Calculated properties

crystal & symmetry & system & method & remark & result \\
\hline
Li6CaCl8 & Fm-3m & - & MACE-MPA-0 (machine-learned potential) & - & E$_{form}$ -2.01 eV/atom \\
pyrite-type iridium oxide & - & - & DFT-LDA & - & Poisson's ratio ν$_{H}$ in the Hill approximation 0.301; polycrystalline P-wave velocity 6.550 km/s; transverse elastic wave velocity in the polycrystal 3.495 km/s; Debye temperature Θ$_{D}$ from the average sound velocity 551.4 K \\
Ag5Cu2Al5 & P3m1 & +3% shear strain between [1-100] and [11-20] & rev-vdW-DF2 & - & mean nearest-neighbour distance 2.721 Å; minimum first-shell distance around Cu 2.535 Å; longest Cu–X distance (X = first-shell neighbor) 2.898 Å \\
PbTiO$_{3}$ (lead titanate) & P4mm, no. 99 & (001) biaxial strain, ε = +3.6% & DFT (PBEsol) & - & strain energy 18.47 meV per atom; average of the two in-plane principal stresses (tension taken as positive) 7.192 GPa \\
intermetallic CaY$_{6}$Li & P-6m2, no. 187 & - & DFT (PBE) & - & D(E) averaged from about 0.2 eV below to about 0.2 eV above E$_{F}$ 2.048 states/eV per atom; Hill shear modulus 13.26 GPa; Young's modulus (Voigt–Reuss–Hill average) 34.84 GPa; C$_{11}$ 53.28 GPa; C$_{12}$ 24.86 GPa; C$_{13}$ 16.13 GPa \\
intermetallic ZrIr$_{4}$Zn & F-43m, no. 216 & at a pressure of 1.5 GPa & DFT-LDA & - & D(E) averaged from about 0.2 eV below to about 0.2 eV above E$_{F}$ 0.788 states/eV per atom \\
NaCl-type terbium arsenide & - & uniaxial strain ∥ [110]: +0.5% & MACE-MPA-0 (machine-learned potential) & - & strain energy 0.213 meV per atom; uniaxial stress (+ tensile, − compressive) 0.546 GPa \\
cadmium tin oxide Cd$_{5}$SnO$_{6}$ & - & sheet & HSE06@PBE & doubtful & EA 3.50 eV \\
Hg$_{3}$PO$_{4}$Br & P2$_{1}$3, no. 198 & - & DFT (PBEsol) & - & directional harmonic mean hole mass ⟨1/m$_{h}$*⟩⁻¹ 2.748 m0 \\
GeSb$_{2}$SeTe$_{3}$ & - & sheet, biaxial strain ε$_{∥}$ = -2.4% & r2SCAN meta-GGA & doubtful & EA 4.23 eV \\
B2 CoGa & Pm-3m, no. 221 & - & SCAN & - & computed electronic band gap 0.00 eV \\
Cs2NaFe3F12 & C2/m & - & r2SCAN meta-GGA & - & magnetic moment 0.28 μ_B/atom \\
rock salt vanadium carbide & - & - & DFT-LDA & - & density of states at the Fermi level 0.538 states/eV per atom; average electron speed at the Fermi level 4.846 10⁵ m/s \\
gold aluminum chromium sulfide AuAlCr$_{4}$S$_{8}$ & F-43m, no. 216 & nonmagnetic calculation & DFT (PBE) & - & energy referenced to the state obtained from a ferromagnetic (FM) initial guess 605.5 meV per Cr atom \\
intermetallic Fe$_{3}$Co$_{6}$InAl$_{2}$ & Immm, no. 71 & (001) biaxial strain, ε = -1.2% & DFT (PBEsol) & - & longest In–X distance (X = first-shell neighbor) 2.852 Å; out-of-plane strain normal to (001) 0.827 % \\
TaSe2 & R-3m & - & LDA (VWN) & - & D(E) averaged from about 0.2 eV below to about 0.2 eV above E$_{F}$ 0.533 states/eV per atom; average electron speed at the Fermi level 5.283 10⁵ m/s \\